DFT results

HISS gives O_i near the o-Hf0.5Zr0.5O2(100)/a-SiO2 interface (4.4 Å into the amorphous SiO2 from interface 1, bonded to 2 Si at charge 0, bonded to 2 Si at charge -2) (remark: one site in one model; shallow levels aren't counted; the defect moves or rebonds away from this site; its depth differs with its charge) a stable charge q for E_F at the VBM of orthorhombic Hf0.5Zr0.5O2 of 0.00 e and a lowest-formation-energy charge state at the CBM of orthorhombic Hf0.5Zr0.5O2 of -2 e. HSE predicts that V_O near the interface of orthorhombic Hf0.5Zr0.5O2 with its (100) face on amorphous Al2O3 (0.1 Å into the amorphous Al2O3 from interface 2, at a site bonded to 2 Al + 1 Hf + 1 Zr) (remark: one site in one model; shallow levels aren't counted; a lower structure may be missing; a broken-symmetry spin state) has a stable charge q for E_F at the VBM of orthorhombic Hf0.5Zr0.5O2 of 2 e and a lowest-formation-energy charge state at the CBM of orthorhombic Hf0.5Zr0.5O2 of -2 e.